First-principles data

In2BeTe4 (I-4, no. 82) / r²SCAN+rVV10 / heat of formation -0.44 eV atom⁻¹
Mg2Li2O3 (P-3m1, no. 164) / HSE06 / heat of formation -2.22 eV atom⁻¹
BaNiO4 (Immm, no. 71) / r²SCAN+U+rVV10 / heat of formation -1.14 eV atom⁻¹
CsY3Zn4Te2 (P-6m2) / r2SCAN / heat of formation -0.91 eV atom⁻¹
NiMn3Ti2C (P4/mmm, no. 123) / r2SCAN / heat of formation 0.06 eV atom⁻¹
V2Rb4O7 (P-3m1, no. 164) / r2SCAN / heat of formation -2.39 eV atom⁻¹
V2NbAlO9 (C2/m, no. 12) / r2SCAN / heat of formation -2.70 eV atom⁻¹
Sn2Cs3Br9 (P-3m1, no. 164) / r²SCAN+rVV10 / heat of formation -1.41 eV atom⁻¹
BeLuCsTe3 (Cmcm, no. 63) / r²SCAN+rVV10 / heat of formation -1.20 eV atom⁻¹
Ni2SrLiN2 (Amm2, no. 38) / r²SCAN+rVV10 / heat of formation -0.38 eV atom⁻¹
Pt2La3Si (Cmcm, no. 63) / r2SCAN / heat of formation -1.08 eV atom⁻¹
Ta3B4 (Immm, no. 71) / r2SCAN / heat of formation -0.83 eV atom⁻¹
Rb3Bi (P63/mmc) / HSE06 / heat of formation -0.39 eV atom⁻¹
HgBaNa2Sb2 (P3m1, no. 156) / r2SCAN / heat of formation -0.72 eV atom⁻¹
elpasolite ScNaCs2F6 / r2SCAN / heat of formation -3.59 eV atom⁻¹
PdPrSb (F-43m, no. 216) / r2SCAN / heat of formation -1.21 eV atom⁻¹
LiBeSb (R3m) / r²SCAN+rVV10 / heat of formation -0.33 eV atom⁻¹
alpha-BiI (C2/m, no. 12) / r²SCAN+D4 / heat of formation -0.34 eV atom⁻¹
CdHf3C (Pm-3m, no. 221) / PBE / heat of formation -0.40 eV atom⁻¹
PbPt5Ge (I4mm, no. 107) / r2SCAN / heat of formation -0.18 eV atom⁻¹
PtKSi (Pnma, no. 62) / r²SCAN+rVV10 / heat of formation -0.42 eV atom⁻¹
CaZrF6 (P-1) / r2SCAN / heat of formation -4.14 eV atom⁻¹
AgBiSe2 (Fdd2) / r²SCAN+D4 / heat of formation -0.29 eV atom⁻¹ [observed: AgBiSe2 (P-3m1): formation enthalpy = -94.1 kJ/mol (298 K, EMF)]
AlGaK2Si2 (P-6m2, no. 187) / r²SCAN+rVV10 / heat of formation -0.14 eV atom⁻¹